1. PbCaSn2O6 (space group P4/mmm): SevenNet-0 (machine-learned potential) elastic stiffness coefficient c44 67.51 GPa, Poisson's ratio νH in the Hill approximation 0.276, longitudinal wave velocity of the polycrystalline aggregate 6.065 km s⁻¹, transverse sound velocity vt of the polycrystalline aggregate 3.372 km s⁻¹, Debye characteristic temperature from elastic data 467.1 K
2. RuIrCuNi (space group P4mm): SevenNet-l3i5 (machine-learned potential) Hill-averaged shear modulus GH 81.71 GPa, Hill-averaged Young's modulus 220.3 GPa, elastic stiffness coefficient c11 403.3 GPa, elastic stiffness coefficient c12 181.7 GPa, elastic stiffness coefficient c13 210.9 GPa, elastic stiffness coefficient c33 241.3 GPa
3. ruthenium metal, under biaxial strain of +2.25% in the (0001) plane: optB86b-vdW lowest optical phonon frequency at Γ (imaginary shown as negative) 190.5 cm^-1
4. CuZr (space group Pm-3m), +3% biaxial strain in the (111) plane: DFT (r2SCAN) (remark: without LO-TO splitting) highest-frequency Γ mode without LO–TO splitting 176 cm^-1
5. Si3Ge (space group P-4m2): r2SCAN+rVV10 V/N 21 Å3/atom
6. K2CdZnSb2 (space group P-6m2): rVV10 computed E_gap 0.0 eV
7. RbAgAu6S4 (space group Cm), -1% uniaxial strain along [010]: DFT-PBE largest Ag–ligand distance in the first coordination shell 2.861 Å, mean strain normal to the load axis 0.235 %
8. Bi2FeScO6 (space group R3): MACE-MPA-0 (machine-learned potential) (remark: without LO-TO splitting) highest-frequency Γ mode without LO–TO splitting 601 cm^-1
9. Cu3AsSe2S2 (space group Cmm2): DFT (r2SCAN) electronic density of states near the Fermi level (within about 0.2 eV) 0.222 states/eV per atom
10. Cs4AlVP4 (space group I222): DFT-PBE enthalpy of formation -0.7 eV/atom
11. yttrium(III) oxide (space group R-3c), with the lattice vectors of In2O3: DFT-PBEsol average distance from each atom to its closest neighbor 2.136 Å, Y-site bond length averaged over the 6 nearest neighbours 2.199 Å
12. rhombohedral AgBiSe2 (space group R-3m), +1.5% uniaxial strain along [0001]: DFT-PBE mean strain normal to the load axis -0.478 %